Calculated properties

HSE gives a neutral vacancy on the Te sublattice (VTe) (site 5 of 5) in ordered Cd0.4Zn0.6Te (No. 8) (30-atom supercell) a mean outward shift of the defect site's first shell of neighbours of -0.376 Å and a largest shift of a host atom of 0.788 Å.